DFT results

At the r²SCAN+U level, K3Ni2F8 (space group Amm2, No. 38) shows a formation energy per atom of -2.59 eV per atom.
At the r2SCAN level, Co3InPbSn (space group P6/mmm) shows a formation energy per atom of 0.16 eV per atom.
At the PBE level, SmFeSb2 (space group P4/nmm, No. 129) shows a formation energy per atom of -0.53 eV per atom.
At the r²SCAN+U level, AgCoCrF6 (space group Pc, No. 7) shows a formation energy per atom of -2.36 eV per atom.